Computed values

compound	symmetry	functional	remark	magnetization M [μB/atom]
LiI	P6₃/mmc, no. 194	r2SCAN+rVV10	-	0.00
Ag₃NaO₂	Ibam, no. 72	HSE	-	0.00
ordered Cd₀.₂₅Zn₀.₇₅S	I4̄2m, no. 121	r2SCAN+rVV10	-	0.00
Ir₂Zr₃Y	Fd3̄m, no. 227	r²SCAN	-	0.00
SnTe	Pnma	HSE06+D3	-	0.00
BiSnLa	Cmcm, no. 63	vdW-DF-cx	-	0.00
Pr₃AsSe₂	P3̄m1, no. 164	r²SCAN	4f moments left out	0.00
RhNi₂Mo	Pmm2, no. 25	r²SCAN	-	0.00
Cd(H2PO2)2	C2/c	r2SCAN+D4	-	0.00
Ba₅B₄O₁₀F₂	C2/c, no. 15	r²SCAN	-	0.00
Y4Ni2InB6	R-3m	r²SCAN	-	0.00
TmCo2Ge2	I4/mmm	GGA-PBEsol	4f moments left out	0.00